Computed values

formula  symmetry  system  functional  remark  result
Sn2PbSi5  Pm  +2.4% isotropic strain within the (001) plane  LAK  doubtful: the gap is so narrow that the bands may be crossed or inverted  computed smallest direct gap 0.405 eV
FeCo2Cu  P4/mmm  with the lattice vectors of FeCo2Pd  LDA  -  net magnetic moment 1.45 μB/atom